With r2SCAN+rVV10 with HSE06 band edges, we obtain for I-42d ZnSnP2(100) on P-4m2 InGaAs2(001) [zincblende (100)] (remark: not checked against measurements) a VBM of ZnSnP2 relative to InGaAs2 of -0.32 eV and a CBM of ZnSnP2 relative to InGaAs2 of 0.84 eV.
Calculations on TiAl(101) on Al-ended LiAlO2(101) (γ-LiAlO2 structure) with r2SCAN+rVV10 with HSE06 band edges yield a Schottky barrier to the conduction band of 2.62 eV.
Calculations on interfacial indium impurity on silicon lattice sites, NiSi(100) on Si(111) (1.3×10¹⁴/cm²) with hybrid DFT (HSE06) (remark: an idealized interface; the same calculation in r2SCAN failed its lab check) yield an electron barrier height of 0.48 eV and a SBH for holes of 0.67 eV.
With r2SCAN+rVV10, we obtain for Nb2GaC(10-10) on SrBi2O4(100) (remark: this method failed a lab check: work of separation) an ideal work of separation of 0.81 J/m^2.